{"compound": "Rh4CoAl5", "space_group": "P4/mmm", "method": "DFT-PBEsol", "magnetization M [μB per atom]": 0.03}
{"compound": "Ta₅Mo₄Ni", "space_group": "P4/mmm", "method": "DFT-HSE06", "theoretical electronic band gap [eV]": 0.00}
{"compound": "trirutile Ta₂VO₆", "system": "Pb on the Ta site, sublattice concentration 1/8", "method": "DFT-r2SCAN", "remark": "not the ground state", "substitution energy E_sub [eV]": 5.70}
{"compound": "GeP", "system": "sheet", "method": "DFT-HSE06", "theoretical widest band gap in the vicinity of the Fermi level [eV]": 2.031, "theoretical HOMO-LUMO gap [eV]": 2.031}
{"compound": "Zr₁₀Ga₆N", "space_group": "P-31m", "system": "neutral N on the Ga site, 34-atom supercell, referenced to the pure elements", "method": "DFT-HSE06", "remark": "doubtful: it includes the strain energy of another functional's geometry", "defect formation energy [eV]": 0.19}
{"compound": "MgZr₂Sn", "space_group": "I4/mmm", "method": "DFT-PBEsol", "remark": "without LO-TO splitting", "highest optical phonon frequency at Γ [cm-1]": 281}
{"compound": "In₅Al₂As₇", "space_group": "I-4m2", "system": "Hg on the In site (site 1 of 3), sublattice concentration 1/10", "method": "DFT-PBEsol", "substitution energy E_sub [eV]": 1.05}
{"compound": "Cu₃AsS₄", "space_group": "Pmn2₁", "system": "Fe on the As site, sublattice concentration 1/4", "method": "DFT-HSE06", "substitution energy E_sub [eV]": 0.09}